Computed values

aqueous conversion of [Ca(C4H5O6)(H2O)7]⁺ (square antiprismatic, singlet, ligand bound by 1 carboxyl O, protonated at alcohol O ×2 and carboxyl O) to [Ca(C4H5O6)(H2O)4]⁺ (capped trigonal prismatic, singlet, ligand bound by 1 alcohol OH and 2 carboxyl O, protonated at alcohol O, carboxyl O and coordinated alcohol O), balanced by liquid water; ligand, in any protonation state: L-tartrate / PBE0-D3(BJ)/SMD//B3LYP-D4 with no outer waters (remark: not checked against measurements) / standard free energy change ΔG° at 25 °C -15.6 kJ/mol